With r2SCAN with semicore states, we obtain for a Zn atom (bonded to 4 O at 1.91 to 2.04 Å) in amorphous InGaZnO4 of low density (5.24 g/cm³) (defect-free, quenched sample 7) (remark: such values missed their lab check; a learned potential made the glass) a ⁶⁷Zn quadrupole coupling constant (C_Q) of 20.8 MHz. With HSE06 on r2SCAN geometries, we obtain for a Zn atom (bonded to 4 O; 3.18 Å from the defect) at interstitial H (charge -1; as H on metal; nearest metals Zn at 1.7 Å, In at 1.9 Å, Zn at 2.5 Å, In at 2.9 Å and Zn at 3.2 Å) in amorphous oxide with a metal composition of In:Ga:Zn = 1:1:4 (remark: such values missed their lab check; a learned potential made the glass; usually not the lowest form at this charge) a ⁶⁷Zn quadrupole coupling constant (C_Q) of 21.4 MHz. Calculations on a Zn atom (bonded to 4 O; 3.34 Å from the defect) at an O vacancy (charge 0; the missing O was bonded to 3 In and 1 Ga; nearest metals In at 1.4 Å, Ga at 2.1 Å, In at 2.3 Å, In at 2.6 Å and Zn at 3.3 Å) in amorphous oxide with a metal composition of In:Ga:Zn = 3:2:1 with r2SCAN (remark: such values missed their lab check; a learned potential made the glass; it may ionize in a larger cell) yield a ⁶⁷Zn quadrupole coupling constant (C_Q) of 23.9 MHz and a η_Q of 0.56. Calculations on a Zn atom (bonded to 4 O; 3.89 Å from the defect) at an O vacancy (charge 0; the missing O was bonded to 4 In; nearest metals In at 1.5 Å, In at 2.1 Å, In at 2.2 Å, In at 2.6 Å and Zn at 3.7 Å) in amorphous oxide with a metal composition of In:Ga:Zn = 5:1:6 with HSE06 on r2SCAN geometries (remark: such values missed their lab check; a learned potential made the glass) yield a ⁶⁷Zn quadrupole coupling constant (C_Q) of 13.4 MHz.